Ag2MgSiSe4 (I-42m), (103) surface by DFT (r2SCAN) → surface energy σ 0.4 J/m²
(001)-oriented D022 HfAl$_3$ surface by DFT (r2SCAN) → surface energy σ 1.9 J/m²
perovskite LuGaO3 (Pnma), (120) surface by DFT (r2SCAN) → surface energy σ 1.6 J/m²
(100)-oriented Mg$_{16}$OS$_{15}$ surface (I$\bar{4}$3m) by DFT (r2SCAN) → surface energy σ 1.3 J/m²
BiScO4 (C2/c), (22-1) surface by DFT (r2SCAN) → surface energy σ 0.8 J/m²
Ti4ZnN2 (Cmcm), (130) surface by DFT (r2SCAN) → surface energy σ 1.9 J/m²
(110)-oriented Hf$_4$Cd$_2$N surface (Fd$\bar{3}$m) by r2SCAN+rVV10 → surface energy σ 1.9 J/m²
(101)-oriented LaRuSiN surface (P4/nmm) by DFT (r2SCAN) → surface energy σ 0.1 J/m²